DFT results

gaseous MnBr(CO)3, name: bromotricarbonylmanganese by ωB97X-D3(BJ) -> Mn–Br separation 2.259 Å, r(Mn-C) (center to ligand) 1.813 Å, smallest ∠(Br–Mn–C) 123 °, largest Br–Mn–C bond angle 126 °, ∠C–Mn–C 91 °
gaseous MnBr(CO)3⁻, doublet, anion of: bromotricarbonylmanganese by ωB97X-D3(BJ) -> Mn–Br separation 2.383 Å, shortest Mn–C bond length (central atom to ligand) 1.769 Å, longest centre–ligand distance r_max(Mn–C) 1.799 Å, smallest ∠(Br–Mn–C) 117 °, largest Br–Mn–C bond angle 135 °, smallest C–Mn–C bond angle 89 °
gaseous MnBr2 by PBE0-D3(BJ) -> Mn-Br internuclear separation (center-ligand) 2.317 Å, IAO charge on the central Mn 1.23 e, q(Mn) of the central atom from Bader analysis 1.26 e